1. the gas-phase ion-pair formation e⁻ + MoOS2 → MoS2⁺ + O⁻ + e⁻: CCSD(T)//ωB97X-D3(BJ) (remark: not checked against measurements; some of this molecule's thresholds have a large triples correction; spin-contaminated) thermodynamic energy threshold E_thr at 0 K 12.57 eV
2. gas-phase dissociative ionization e⁻ + AlCl2(NEt2) → AlCl(NEt2) + Cl⁺ + 2 e⁻: r2SCAN-D4//ωB97X-D3(BJ) (remark: not checked against measurements) thermodynamic energy threshold E_thr at 0 K 18.02 eV
3. gas-phase ion-pair formation e⁻ + Si(NMe2)2(NEtMe) → Si(NMe2)(NEtMe)⁺ + NMe2⁻ + e⁻: B2GP-PLYP-D3(BJ)//ωB97X-D3(BJ) (remark: not checked against measurements) thermodynamic energy threshold E_thr at 0 K 8.83 eV
4. electron-induced dipolar dissociation of gaseous TaFCl2 into F⁻ and TaCl2⁺: ωB97M-V//ωB97X-D3(BJ) (remark: not checked against measurements; a ground state's spin is unsure; spin-contaminated) thermodynamic energy threshold E_thr at 0 K 10.94 eV